Computed values

According to r²SCAN, TaWMo2As2P2 (Pm, monoclinic) ((1+1) SL) has a P–neighbour distance averaged over the 6 closest atoms of 2.473 Å and an As–neighbour distance averaged over the 6 closest atoms of 2.575 Å.